We ran r2SCAN on Ag3Au2Zn (space group Cmmm) and found that its plasma frequency is 8.11 eV, its root-mean-square Fermi velocity is 12.7 ×10⁵ m/s, its product of resistivity and mean free path is 9.85 ×10⁻¹⁶ Ω m², its lowest free-carrier plasma energy is 7.90 eV, its maximum Drude plasma frequency is 8.21 eV and its product of resistivity and electron mean free path along the most favourable axis is 9.71 ×10⁻¹⁶ Ω m².
We ran r2SCAN on Rh4Ir5 (space group Immm, no. 71) and found that its plasma frequency is 8.46 eV, its root-mean-square Fermi velocity is 6.22 ×10⁵ m/s, its product of resistivity and mean free path is 4.56 ×10⁻¹⁶ Ω m², its lowest free-carrier plasma energy is 7.99 eV, its maximum Drude plasma frequency is 9.12 eV and its product of resistivity and electron mean free path along the most favourable axis is 3.86 ×10⁻¹⁶ Ω m².
When Pd4PtAu (space group P4/mmm, no. 123) is calculated with r2SCAN, the plasma frequency is 6.05 eV, the root-mean-square Fermi velocity is 4.47 ×10⁵ m/s, the product of resistivity and mean free path is 7.88 ×10⁻¹⁶ Ω m², the lowest free-carrier plasma energy is 5.52 eV, the maximum Drude plasma frequency is 6.30 eV and the product of resistivity and electron mean free path along the most favourable axis is 6.81 ×10⁻¹⁶ Ω m².
We ran r2SCAN on Mg2Ni2Al (space group C2/c, no. 15) and found that its plasma frequency is 3.88 eV, its root-mean-square Fermi velocity is 5.09 ×10⁵ m/s, its product of resistivity and mean free path is 18.5 ×10⁻¹⁶ Ω m², its lowest free-carrier plasma energy is 3.15 eV, its maximum Drude plasma frequency is 4.92 eV and its product of resistivity and electron mean free path along the most favourable axis is 12.8 ×10⁻¹⁶ Ω m².
We ran r2SCAN on Zr5CoSn3 (space group P63/mcm, no. 193) and found that its plasma frequency is 2.71 eV, its root-mean-square Fermi velocity is 2.83 ×10⁵ m/s, its product of resistivity and mean free path is 20.9 ×10⁻¹⁶ Ω m², its lowest free-carrier plasma energy is 1.93 eV, its maximum Drude plasma frequency is 3.81 eV and its product of resistivity and electron mean free path along the most favourable axis is 11.1 ×10⁻¹⁶ Ω m².
We ran r2SCAN on Ag2MgGaS4 (space group I-4, no. 82) and found that its plasma frequency is 1.59 eV, its root-mean-square Fermi velocity is 1.65 ×10⁵ m/s, its product of resistivity and mean free path is 37.0 ×10⁻¹⁶ Ω m², its lowest free-carrier plasma energy is 1.55 eV, its maximum Drude plasma frequency is 1.61 eV and its product of resistivity and electron mean free path along the most favourable axis is 34.0 ×10⁻¹⁶ Ω m².
When Nd2Te5 (space group Cmcm, no. 63) is calculated with r2SCAN+rVV10, the plasma frequency is 5.48 eV, the root-mean-square Fermi velocity is 14.6 ×10⁵ m/s, the product of resistivity and mean free path is 24.1 ×10⁻¹⁶ Ω m², the lowest free-carrier plasma energy is 0.13 eV, the maximum Drude plasma frequency is 6.77 eV and the product of resistivity and electron mean free path along the most favourable axis is 15.8 ×10⁻¹⁶ Ω m².
When Am2Ti2O5S2 (space group I4/mmm, no. 139) is calculated with r2SCAN, the plasma frequency is 0.81 eV, the root-mean-square Fermi velocity is 2.70 ×10⁵ m/s, the product of resistivity and mean free path is 211 ×10⁻¹⁶ Ω m², the lowest free-carrier plasma energy is 0.03 eV, the maximum Drude plasma frequency is 0.99 eV and the product of resistivity and electron mean free path along the most favourable axis is 141 ×10⁻¹⁶ Ω m².
We ran r2SCAN+rVV10 on MgMn2Te4 (space group Fd-3m, no. 227) and found that its plasma frequency is 2.00 eV, its root-mean-square Fermi velocity is 3.18 ×10⁵ m/s, its product of resistivity and mean free path is 41.6 ×10⁻¹⁶ Ω m² and its spin polarization P of the electric current is 100 %.
When NpTe3 (space group Cmcm) is calculated with r2SCAN+rVV10, the plasma frequency is 5.12 eV, the root-mean-square Fermi velocity is 10.9 ×10⁵ m/s, the product of resistivity and mean free path is 21.3 ×10⁻¹⁶ Ω m², the lowest free-carrier plasma energy is 0.53 eV, the maximum Drude plasma frequency is 6.43 eV and the product of resistivity and electron mean free path along the most favourable axis is 13.8 ×10⁻¹⁶ Ω m².
We ran r2SCAN on Zr3RuS6 (space group R-3, no. 148) and found that its plasma frequency is 2.46 eV, its root-mean-square Fermi velocity is 3.16 ×10⁵ m/s, its product of resistivity and mean free path is 26.8 ×10⁻¹⁶ Ω m², its lowest free-carrier plasma energy is 1.88 eV, its maximum Drude plasma frequency is 2.71 eV and its product of resistivity and electron mean free path along the most favourable axis is 22.5 ×10⁻¹⁶ Ω m².
When Ba2PdBi3 (space group Pmm2, no. 25) is calculated with r2SCAN+rVV10, the plasma frequency is 2.54 eV, the root-mean-square Fermi velocity is 4.92 ×10⁵ m/s, the product of resistivity and mean free path is 38.0 ×10⁻¹⁶ Ω m², the lowest free-carrier plasma energy is 2.17 eV, the maximum Drude plasma frequency is 2.84 eV and the product of resistivity and electron mean free path along the most favourable axis is 31.8 ×10⁻¹⁶ Ω m².
When TiNbCAs (space group P-6m2, no. 187) is calculated with r2SCAN, the plasma frequency is 2.25 eV, the root-mean-square Fermi velocity is 3.37 ×10⁵ m/s, the product of resistivity and mean free path is 37.9 ×10⁻¹⁶ Ω m², the lowest free-carrier plasma energy is 2.11 eV, the maximum Drude plasma frequency is 2.32 eV and the product of resistivity and electron mean free path along the most favourable axis is 35.5 ×10⁻¹⁶ Ω m².
When BaCa2Mg9 (space group R-3m, no. 166) is calculated with r2SCAN, the plasma frequency is 3.80 eV, the root-mean-square Fermi velocity is 4.87 ×10⁵ m/s, the product of resistivity and mean free path is 18.7 ×10⁻¹⁶ Ω m², the lowest free-carrier plasma energy is 3.74 eV, the maximum Drude plasma frequency is 3.92 eV and the product of resistivity and electron mean free path along the most favourable axis is 18.3 ×10⁻¹⁶ Ω m².
When Hf2ZrS (space group Cmcm, no. 63) is calculated with r2SCAN, the plasma frequency is 2.93 eV, the root-mean-square Fermi velocity is 3.67 ×10⁵ m/s, the product of resistivity and mean free path is 22.1 ×10⁻¹⁶ Ω m², the lowest free-carrier plasma energy is 2.55 eV, the maximum Drude plasma frequency is 3.29 eV and the product of resistivity and electron mean free path along the most favourable axis is 17.6 ×10⁻¹⁶ Ω m².
We ran r2SCAN on BaCa3Au2 (space group C2/m) and found that its plasma frequency is 2.48 eV, its root-mean-square Fermi velocity is 3.35 ×10⁵ m/s, its product of resistivity and mean free path is 29.8 ×10⁻¹⁶ Ω m², its lowest free-carrier plasma energy is 2.31 eV, its maximum Drude plasma frequency is 2.66 eV and its product of resistivity and electron mean free path along the most favourable axis is 26.3 ×10⁻¹⁶ Ω m².
When ScMg2Pd (space group F-43m, no. 216) is calculated with r2SCAN, the plasma frequency is 4.38 eV, the root-mean-square Fermi velocity is 4.34 ×10⁵ m/s and the product of resistivity and mean free path is 11.7 ×10⁻¹⁶ Ω m².
We ran r2SCAN on Rh2FeSi (space group P4/mmm, no. 123) and found that its plasma frequency is 5.75 eV, its root-mean-square Fermi velocity is 6.20 ×10⁵ m/s, its product of resistivity and mean free path is 10.6 ×10⁻¹⁶ Ω m², its lowest free-carrier plasma energy is 5.39 eV, its maximum Drude plasma frequency is 6.40 eV and its product of resistivity and electron mean free path along the most favourable axis is 9.28 ×10⁻¹⁶ Ω m².
We ran r2SCAN on TiTaFe2 (space group P4/mmm, no. 123) and found that its plasma frequency is 4.98 eV, its root-mean-square Fermi velocity is 4.99 ×10⁵ m/s, its product of resistivity and mean free path is 10.3 ×10⁻¹⁶ Ω m², its lowest free-carrier plasma energy is 4.94 eV, its maximum Drude plasma frequency is 5.06 eV and its product of resistivity and electron mean free path along the most favourable axis is 10.1 ×10⁻¹⁶ Ω m².
When Th6RuSn2 (space group P-62m, no. 189) is calculated with r2SCAN, the plasma frequency is 2.63 eV, the root-mean-square Fermi velocity is 2.94 ×10⁵ m/s, the product of resistivity and mean free path is 22.7 ×10⁻¹⁶ Ω m², the lowest free-carrier plasma energy is 2.09 eV, the maximum Drude plasma frequency is 3.47 eV and the product of resistivity and electron mean free path along the most favourable axis is 13.7 ×10⁻¹⁶ Ω m².
When CaYNi2Ge4 (space group Amm2, no. 38) is calculated with r2SCAN, the plasma frequency is 4.77 eV, the root-mean-square Fermi velocity is 6.74 ×10⁵ m/s, the product of resistivity and mean free path is 15.0 ×10⁻¹⁶ Ω m², the lowest free-carrier plasma energy is 3.55 eV, the maximum Drude plasma frequency is 5.49 eV and the product of resistivity and electron mean free path along the most favourable axis is 11.1 ×10⁻¹⁶ Ω m².
We ran r2SCAN on Ta4Nb7 (space group P-1, no. 2) and found that its plasma frequency is 6.55 eV, its root-mean-square Fermi velocity is 4.75 ×10⁵ m/s, its product of resistivity and mean free path is 5.97 ×10⁻¹⁶ Ω m², its lowest free-carrier plasma energy is 6.36 eV, its maximum Drude plasma frequency is 6.72 eV and its product of resistivity and electron mean free path along the most favourable axis is 5.68 ×10⁻¹⁶ Ω m².
We ran r2SCAN on Hf3ZrSi2 (space group Fmm2) and found that its plasma frequency is 3.48 eV, its root-mean-square Fermi velocity is 4.59 ×10⁵ m/s, its product of resistivity and mean free path is 20.4 ×10⁻¹⁶ Ω m², its lowest free-carrier plasma energy is 2.74 eV, its maximum Drude plasma frequency is 4.60 eV and its product of resistivity and electron mean free path along the most favourable axis is 12.1 ×10⁻¹⁶ Ω m².
When Sn8Sb3 (space group R-3m, no. 166) is calculated with r2SCAN+rVV10, the plasma frequency is 7.36 eV, the root-mean-square Fermi velocity is 10.9 ×10⁵ m/s, the product of resistivity and mean free path is 10.6 ×10⁻¹⁶ Ω m², the lowest free-carrier plasma energy is 7.26 eV, the maximum Drude plasma frequency is 7.40 eV and the product of resistivity and electron mean free path along the most favourable axis is 10.5 ×10⁻¹⁶ Ω m².
When YPdPt (space group Cmcm) is calculated with r2SCAN, the plasma frequency is 4.53 eV, the root-mean-square Fermi velocity is 7.18 ×10⁵ m/s, the product of resistivity and mean free path is 17.6 ×10⁻¹⁶ Ω m², the lowest free-carrier plasma energy is 4.11 eV, the maximum Drude plasma frequency is 4.93 eV and the product of resistivity and electron mean free path along the most favourable axis is 15.3 ×10⁻¹⁶ Ω m².
We ran r2SCAN on Ba5In2 (space group Ibam, no. 72) and found that its plasma frequency is 0.61 eV, its root-mean-square Fermi velocity is 1.66 ×10⁵ m/s, its product of resistivity and mean free path is 246 ×10⁻¹⁶ Ω m², its lowest free-carrier plasma energy is 0.54 eV, its maximum Drude plasma frequency is 0.69 eV and its product of resistivity and electron mean free path along the most favourable axis is 208 ×10⁻¹⁶ Ω m².
When TaB3 (space group C2/m, no. 12) is calculated with r2SCAN, the plasma frequency is 5.50 eV, the root-mean-square Fermi velocity is 7.17 ×10⁵ m/s, the product of resistivity and mean free path is 12.5 ×10⁻¹⁶ Ω m², the lowest free-carrier plasma energy is 5.10 eV, the maximum Drude plasma frequency is 6.11 eV and the product of resistivity and electron mean free path along the most favourable axis is 10.4 ×10⁻¹⁶ Ω m².
When MnCu5 (space group C2/m) is calculated with r2SCAN, the plasma frequency is 6.76 eV, the root-mean-square Fermi velocity is 7.79 ×10⁵ m/s, the product of resistivity and mean free path is 9.55 ×10⁻¹⁶ Ω m², the lowest free-carrier plasma energy is 6.28 eV, the maximum Drude plasma frequency is 7.04 eV and the product of resistivity and electron mean free path along the most favourable axis is 8.94 ×10⁻¹⁶ Ω m².
When CaRhPdGa2 (space group I-4m2, no. 119) is calculated with r2SCAN, the plasma frequency is 4.87 eV, the root-mean-square Fermi velocity is 6.73 ×10⁵ m/s, the product of resistivity and mean free path is 14.5 ×10⁻¹⁶ Ω m², the lowest free-carrier plasma energy is 4.42 eV, the maximum Drude plasma frequency is 5.67 eV and the product of resistivity and electron mean free path along the most favourable axis is 11.4 ×10⁻¹⁶ Ω m².
When SrRh2SnP (space group P4/nmm, no. 129) is calculated with r2SCAN, the plasma frequency is 3.66 eV, the root-mean-square Fermi velocity is 3.94 ×10⁵ m/s, the product of resistivity and mean free path is 15.5 ×10⁻¹⁶ Ω m², the lowest free-carrier plasma energy is 2.96 eV, the maximum Drude plasma frequency is 3.96 eV and the product of resistivity and electron mean free path along the most favourable axis is 12.7 ×10⁻¹⁶ Ω m².
We ran r2SCAN on Pr2Ni12P7 (space group P-6, no. 174) and found that its plasma frequency is 2.06 eV, its root-mean-square Fermi velocity is 2.22 ×10⁵ m/s, its product of resistivity and mean free path is 28.4 ×10⁻¹⁶ Ω m², its lowest free-carrier plasma energy is 1.39 eV, its maximum Drude plasma frequency is 2.98 eV and its product of resistivity and electron mean free path along the most favourable axis is 14.3 ×10⁻¹⁶ Ω m².
When TiNbAuAl (space group Pmmm) is calculated with r2SCAN, the plasma frequency is 3.36 eV, the root-mean-square Fermi velocity is 3.19 ×10⁵ m/s, the product of resistivity and mean free path is 16.1 ×10⁻¹⁶ Ω m², the lowest free-carrier plasma energy is 3.05 eV, the maximum Drude plasma frequency is 3.85 eV and the product of resistivity and electron mean free path along the most favourable axis is 13.9 ×10⁻¹⁶ Ω m².